Computed values

1. gaseous GeBrI3⁺, doublet, rearranged, cation of: bromotriiodogermane: ωB97X-D3(BJ) lowest Hirshfeld spin population on one I atom -0.01, highest Hirshfeld spin population on one I atom 0.50